First-principles data

* CdZn, thin (11-20)-oriented layer, ~9 Å thick, outermost Cd replaced by Ag: GGA-PBE mean distance to the nearest neighbour 2.680 Å, height between the outermost atoms 7.034 Å, distance from a replaced site to the nearest atom of the rest of the film 2.757 Å